Calculated properties

As measured, Mg2Si (Fm-3m) has an electronic permittivity of 13.3. We ran PBEsol on Mg<sub>2</sub>Si [Fm-3m] (single point on the r2SCAN geometry) (remark: on the structure from r²SCAN) and found that its electronic permittivity is 15.6.
When Ca2Ta2O7 [C2] is calculated with r2SCAN+D3, the electronic permittivity is 4.30.